Crystal  Symmetry  Functional  Remark  Result
CrNbS4  #187  rVV10  doubtful  lowest zone-center optical phonon frequency (negative if imaginary) 25.34 cm-1
alpha-Si3N4  P31c  PBE  doubtful  harmonic average of the effective mass of holes over crystal directions 1.397 m0
Na2YTe2F  #65  SevenNet-0 (machine-learned potential)  -  heat of formation -1.7 eV/atom
hexagonal NaW3O9  #191  PBE  -  cell volume per atom 14 Å³ per atom